First-principles data

Q: What does harmonic transition-state theory on RPBE//rev-vdW-DF2 give for Ta(NH)F5(ads) → Ta(NH)F4(ads) + F(ads) on ε-TaN(10-11) (N termination)?
A: The decadic logarithm of the forward rate coefficient in s⁻¹ at 200 °C is 12.9, the decadic logarithm of the forward rate coefficient in s⁻¹ at 300 °C is 12.9, the decadic logarithm of the forward rate coefficient in s⁻¹ at 400 °C is 12.9 and the lg(k_rev/s⁻¹) at 300 °C, site-normalised, unit coverages is -0.8.